Simulation summary

| Compound | Space group | System | Functional | Remark | Result |
|---|---|---|---|---|---|
| the reaction SiH3CH3* → SiH2CH3* + H* on Si-terminated TaSi2(10-12) precovered with 9.2 Cl per nm² | - | 1.53 nm² cell | harmonic transition-state theory on rev-vdW-DF2 | this method missed its lab check on clean surfaces' barriers; the layer has a lower arrangement that the search missed; the surface itself rearranges; the layer rearranges into a higher form than its reference, and a lower one may exist; may include a further rebuilding of the surface; the layer is metastable | base-10 logarithm of the reaction probability per incident gas molecule at 300 °C, if not blocked by the layer -11.4 |
| magnesium oxide | - | Ti_Mg-Vac_O associate, charge 0, spin 1, about C4v symmetry, nucleus: Mg with 5 O at 2.09 to 2.12 Å, 2.9 Å from the atom with the most spin, mean of 4 alike | HSE06 | - | e²qQ/h for ²⁵Mg -1.01 MHz; quadrupole asymmetry parameter 0.13; net spin within the atom's Voronoi cell 0.038 electrons; net s-electron spin within the atom's projector augmented-wave sphere 0.001 electrons; p contribution to the site's PAW-sphere spin magnetisation 0.003 electrons; integrated d spin density inside the atomic PAW sphere 0.002 electrons |
| alpha-Al2O3 | R-3c | Ga on Al's site next to Ge on Al's site, charge 0, spin 1/2, about C3 symmetry, nucleus: Ge with 6 O at 1.97 to 2.12 Å, part of the defect and with the most spin | HSE06 | this charge is never the stable one | nuclear quadrupole coupling constant CQ of ⁷³Ge -12.8 MHz; quadrupole asymmetry parameter 0.00; net spin within the atom's Voronoi cell 0.392 electrons; net s-electron spin within the atom's projector augmented-wave sphere 0.431 electrons; p contribution to the site's PAW-sphere spin magnetisation -0.004 electrons; integrated d spin density inside the atomic PAW sphere -0.001 electrons |
| bare Au(111) | - | ordered monolayer of the amine C6H7N (R-NH2 → RNH2*, R = phenyl), 3.43 molecules per nm², 1 per cell | rev-vdW-DF2 | this kind of calculation missed its lab check; without the herringbone reconstruction | monolayer thickness (top atom of the uncoated surface to top atom of the molecules, excluding H) 5.0 angstrom |
| reaction Al(iPr-amd)Cl* → AlCl* + iPr-amd* on Al/Cu-terminated θ-CuAl2(101) | - | iPr-amd: N,N'-diisopropylacetamidinate | RPBE//rev-vdW-DF2 | this method puts whole depositions too far uphill | reaction energy at infinite separation of the adsorbed species 0.34 eV |
| the gas-phase dissociative ionization e⁻ + CoCp(CO)(NCMe) → CoCp(NCMe)⁺ (rearranged) + CO + 2 e⁻ | - | NCMe: acetonitrile | r²SCAN-D4//ωB97X-D3(BJ) | not checked against measurements; a ground state's spin is unsure | thermodynamic threshold energy at 0 K 7.64 eV |
| hydroxylated (101) face of α-cristobalite SiO2 with 4.9 OH nm⁻² present as single silanols | - | band of the O-H stretch of hydrogen-bonded OH bonded to Si (one mode per cell) at the reacting site after the step O-HfCl2(OH)* + H2O → O-HfCl(OH)2* + HCl (earlier: HfCl4 binds at O-H and loses Cl as HCl, then H2O replaces the grafted group's Cl with OH, releasing HCl), computational cell 1.6 nm² in area | rev-vdW-DF2 | the product may have lower forms | mean bond distance of the stretching bonds 0.994 angstrom |
| substitutional Zr atom in the top layer of Mo(100) | - | - | rev-vdW-DF2 | - | height of Zr relative to the top atomic plane of the clean surface 0.35 angstrom; deviation of the zirconium atom from the regular lattice position 0.41 angstrom; Zr–Mo nearest-neighbour distance 2.86 angstrom; Bader effective charge of Zr 0.93 e; maximal displacement magnitude among host atoms 0.11 angstrom |
| Si vacancy near the HfSiO4/Si(001) interface | - | on the Si side, 3.1 Å from interface 1 (HfSiO4 on the top (001) face of Si), site with 4 Si nearest neighbors | r2SCAN | one site in one model; shallow levels aren't counted; includes a wider rearrangement of the stack; the defect moves or rebonds away from this site | equilibrium charge state for any Fermi level position in the Si gap 0.00 e |
| Ge(001)-(2×1) with all other surface sites capped by Cl | - | reaction Br* + H* → HBr(g) (recombinative desorption) at the two atoms of one dimer (Ge-Br and Ge-H), slab model with a 2.56 nm² lateral cell | r²SCAN+rVV10 | this method missed its lab check on barriers | ΔE‡ 1.60 eV; Ea,rev (from adsorbed products) 0.06 eV; overall energy barrier including desorption (largest rise from any state to a later one) 2.16 eV |
| reaction Sc(Me-amd)3(g) + SiH4(g) → ScSi(s) + 3 C2H4(g) + 6 HCN(g) + 13/2 H2(g) | - | Me-amd: N,N'-dimethylacetamidinate | optB88-vdW//rev-vdW-DF2 | this method missed its lab check, putting depositions too far uphill | electronic energy of reaction 14.23 eV; ΔrG at 200 °C, pi = 1 bar for every gas 3.43 eV; ΔrG at 300 °C, pi = 1 bar for every gas 1.54 eV; ΔrG at 400 °C, pi = 1 bar for every gas -0.36 eV |
| RuCl4 adsorbed on the Al-terminated RuAl(100) surface precovered with 14.9 Al atoms/nm² | - | slab area 1.07 × 10⁻¹⁴ cm² per cell | r²SCAN+rVV10//rev-vdW-DF2 | the same calculation in rev-vdW-DF2 missed its lab check on clean surfaces; an adsorbed state may be short-lived; the layer is metastable; may be bound too weakly, as this method favours another spin | adsorption energy, with more negative values meaning stronger binding -6.27 eV; adsorption energy relative to that on the clean surface (positive = destabilized) 0.77 eV |
| 4H-silicon carbide | P63mc, no. 186 | S_C-Vac_C associate, 4H polytype, charge state +1, point group Cs | RPBE at r²SCAN's lattice | - | average S–Si bond length over 3 bonds to the defect S 2.164 angstrom |
| stibnite antimony trisulfide | Pnma, no. 62 | Sn_Sb defect, substitutional on Wyckoff site 4c, surrounded by 5 sulfur atoms at a mean 2.70 Å, atoms taken from and returned to the pure elements | HSE06 | not checked against measurements | energy of defect formation with the Fermi level at the gap centre -0.14 eV; energetically most favorable charge state, Fermi level halfway between VBM and CBM -1 e; defect formation energy of the +1 charge state for EF at the valence band edge -0.51 eV; defect formation energy of the -1 charge state for EF at the valence band edge 0.78 eV |
| gaseous In(CH3)I2 | - | - | ωB97X-D3(BJ) | - | electric dipole moment 2.74 D |
| reaction Ru(cod)(CO)3* → Ru(cyclo[CCH2CH2CHCHCH2CH2CH])(CO)3* + H* on Ru(0001) precovered with 1.3 cod per nm² | - | 1.59 nm² cell, cod: 1,5-cyclooctadiene | rev-vdW-DF2 | this method missed its lab check on clean surfaces' barriers; an adsorbed state may be short-lived; only an estimate, as no saddle converged | activation barrier relative to the adsorbed reactant 0.64 eV |
| splitting of SiH(CH3)3* into SiH(CH3)2* and CH3* on the (111) face of iridium with preadsorbed chlorine at 7.8 × 10¹⁴ cm⁻² | - | slab area 1.03 × 10⁻¹⁴ cm² per cell | RPBE//rev-vdW-DF2 | the saddle has no imaginary mode on a rigid slab; the layer rearranges into a higher form than its reference, and a lower one may exist; the search may have missed a lower arrangement of the layer; the saddle is mainly another motion than the bond's breaking | apparent activation energy relative to the gas-phase reactant 4.06 eV; transition-state energy relative to that on the clean surface, both referenced to the gas phase 2.35 eV |
| SnF4(001) | - | reaction SnI2* + F* + HI(g) → SnI3* + HF(g) at a top Sn atom (originally bonded to 6 F), periodic surface cell, 1.65 nm² in area | r²SCAN+rVV10 | not checked against measurements; a state may be metastable | ligand-uptake reaction energy 0.16 eV |
| pristine TiN(100) | - | surface Ti atom (bonded to 5 N, and to Cl of the adsorbate; 0.1 Å above the adsorbate-free surface's top heavy atom) beside the adsorbed product of the step BCl3 → BCl2* + Cl*, coverage = 0.86/nm2 | r²SCAN on r²SCAN+rVV10 geometries | the product may have lower forms | Ti Bader charge (ground state) 1.93 e; final-state partial charge on Ti from Bader analysis, including the charge of the core hole 1.55 e |
| reaction cyclo[CH(SiI2)CHCHCHCH]* → cyclo[CH(SiI)CHCHCHCH]* + I* on Ni/Si-terminated NiSi(010) (axes b < a < c) | - | - | harmonic transition-state theory on r²SCAN+rVV10//rev-vdW-DF2 | the same calculation in rev-vdW-DF2 missed its lab check on barriers; a bond is so stretched that an adsorbate may be little more than its pieces | lg(k_fwd/s⁻¹) at 200 °C 11.1; lg(k_fwd/s⁻¹) at 300 °C 11.3; lg(k_fwd/s⁻¹) at 400 °C 11.5 |
| Cu | Fm-3m | solute Zn on the (100) surface, unreconstructed, with the step along [011], on the vicinal (9 -1 1) surface with terraces 11.4 Å wide, one Zn per 7.6 Å of step, with Zn in place of a top-layer Cu atom at the step's foot | PBEsol | - | Δz above the unrelaxed step-edge atoms -1.61 angstrom; lateral offset from the unrelaxed step edge toward the lower terrace 1.38 angstrom; closest Zn-Cu contact 2.48 angstrom |
| Al(CH3)Br* splitting into AlBr* and CH3* on the (110) facet of D0₂₃-ZrAl3, Al-terminated | - | - | harmonic transition-state theory on optB88-vdW//rev-vdW-DF2 | the same calculation in rev-vdW-DF2 missed its lab check on barriers | lg(k_fwd/s⁻¹) at 200 °C 7.6; lg(k_fwd/s⁻¹) at 300 °C 8.4; lg(k_fwd/s⁻¹) at 400 °C 9.0; log10 of the site-normalized backward rate constant in s⁻¹ at unit coverages, 300 °C 11.9 |
| non-crystalline Ga-Zn oxide of metal composition Ga:Zn = 5:1 | - | Ga atom (bonded to 4 O; 3.87 Å from the defect) at an O vacancy (charge 0; the missing O was bonded to 3 Ga; nearest metals Ga at 1.5 Å, Ga at 1.6 Å, Ga at 2.8 Å, Ga at 3.1 Å and Ga at 3.7 Å) | HSE06 on r²SCAN geometries | such values missed their lab check; a learned potential made the glass | ⁷¹Ga QCC (C_Q) -35.8 MHz |
| intermediate complex in the gas-phase conversion of Pt(CH3)2(CO)2 and Si2H6 into Pt(SiH3)(CH3)(CO)2 and SiH3CH3 | - | S = 0, has the new Pt–Si bond and the Pt–C bond to be cleaved, lacks the other reacting bonds | ωB97M-V//ωB97X-D3(BJ) | not checked against measurements | enthalpy at 298 K with respect to the infinitely separated reactants -29.6 kJ/mol |
| the gas-phase oxygen transfer Rh(CH2CHCH2)(CO)2 + N2O → RhO(CH2CHCH2)(CO)2 + N2 | - | - | PW6B95-D3(BJ)//ωB97X-D3(BJ) | the same calculation in ωB97M-V missed its lab check on transition metals' reaction enthalpies; a species has a lower, rearranged form | enthalpy change of the reaction at 298 K 46.8 kJ/mol |
| amorphous In-Ga-Zn-O (In:Ga:Zn = 5:1:6) | - | hydroxyl's O at interstitial H (charge +1) | r²SCAN with a full core hole | such values missed their lab check; a learned potential made the glass; some sites aren't minima in HSE06; some sites include a lasting rearrangement of the glass | O K-edge absorption onset averaged over the 8 sites bonded to 1 In and 2 Zn (0.25 Mb threshold, 1 eV broadening, calibrated to the measured ZnO peak) 533.40 eV; O K-edge XAS centroid (528–548 eV, 1 eV broadening, calibrated to the measured ZnO peak, averaged over 30 sites) 539.24 eV; O K-edge absorption centroid (528–548 eV, 1 eV broadening, calibrated to the measured ZnO peak, minimum over 30 sites) 538.64 eV; centroid energy Ec of the O K-edge X-ray absorption spectrum (integration window 528–548 eV, 1 eV broadening, measured ZnO peak as energy calibrant, largest value for 30 sites) 539.67 eV; 1σ spread of the O K-edge absorption centroid over 30 sites 0.25 eV; normalized first moment of the O K-edge XAS (528 to 548 eV, 1 eV broadening, aligned to the measured ZnO peak), averaged across the 11 sites with bonds to 2 In and 1 Zn 539.21 eV |
| unsupported 8-cation-layer (011) slab cleaved from ferroelectric o-HfO2 (Pca21) | - | c-axis polarization, per 37 Å² cell: 1 extra F⁻ on the positive side, 1 extra H⁺ on the negative side | r²SCAN+rVV10 | not checked against measurements; the bare film is only metastable; sensitive to the arrangement of H | change in ionization potential relative to the bare film (from the bulk VBM, averaged over both surfaces) 1.11 eV |
| zircon-type hafnium silicate | - | F_O-F_O associate, charge +1, spin 1/2, about C2 symmetry, nucleus: Hf with 8 O at 2.11 to 2.31 Å, 5.52 Å from the atom with the most spin, mean of 2 alike | HSE06 | this charge is never the stable one; the isotropic part lacks core polarization | principal component of A(¹⁷⁷Hf) with the smallest absolute value 2.15 MHz; ¹⁷⁷Hf principal hyperfine coupling constant (middle by magnitude) 2.17 MHz; ¹⁷⁷Hf principal hyperfine coupling constant (largest in magnitude) 2.51 MHz |
| a shorted capacitor of tetragonal (P4mm) PbZr0.5Ti0.5O3 (001) between Pd(001) electrodes | - | 17 cation planes thick, ending in PbO, ordered alloy, fcc Pd strained to fit the film, single domain | PBEsol on r²SCAN+rVV10 geometries | the same calculation in HSE06 missed its lab check; an interface reacted | conduction-band offset from the electrode Fermi level (P away from the interface) 1.56 eV; n-type SBH (polarization into the interface) 1.78 eV; EF − EV at the interface that the polarisation points away from 0.83 eV; hole barrier height for polarization directed toward the interface 0.61 eV |
| amorphous In-Ga-Zn oxide (In:Ga:Zn = 1:1:2) | - | Zn atom (neighbours O at 2.00, 2.07, 2.15 and 2.34 Å; H at 1.64 Å; nearest metal In at 3.02 Å; 1.64 Å from the defect) at an O vacancy holding one H (charge -1; as H on metal; the missing O was bonded to 1 In and 3 Zn; nearest metals Zn at 1.7 Å, In at 1.8 Å, Zn at 2.2 Å, Zn at 2.5 Å and Zn at 3.5 Å) | r²SCAN ΔSCF | not checked against measurements; a learned potential made the glass; it may ionize in a larger cell; metals trap two of the electrons, and in HSE06 such forms are almost never as stable as charge +1; without the cell's charged background, about 0.2 eV higher per unit of positive charge | zinc 2p core-level binding energy minus its mean value in the film without defects 0.06 eV |
| aqueous Al(OH)2(H2O)-OAl(OH)2(H2O) + HBr reaction (Al–O cleavage, Al2O3 cluster model) | - | explicit solvation by 3 extra waters, 1 molar etchant in preassociated form, direct channel, not via an adduct | ωB97M-V/SMD//B3LYP-D4 | this method missed its lab check; includes the metal's uptake of water; the metal may hold too few waters; forms with a further bridge, which can be much lower, were left out | ΔE_elec of the reactant complex vs. separated reactants -134.9 kJ/mol; electronic energy of the product complex relative to the isolated reactants -91.7 kJ/mol |
| disilicon dinitride oxide | Cmc21, no. 36 | C_i migration, path: the lowest for long-range travel, charge 0 | r2SCAN | a rival form or path lies close; not checked against measurements | Em(ΔV/V0 = -1.5%, hydrostatic strain) 3.544 eV; Em(ΔV/V0 = +1.5%, hydrostatic strain) 3.457 eV; migration barrier Em (ε_biaxial = -2%, (001) plane) 3.593 eV; migration barrier Em (ε_biaxial = +2%, (001) plane) 3.458 eV; migration energy at -1% strain under uniaxial stress along [100] 3.500 eV; migration energy at +1% strain under uniaxial stress along [100] 3.497 eV |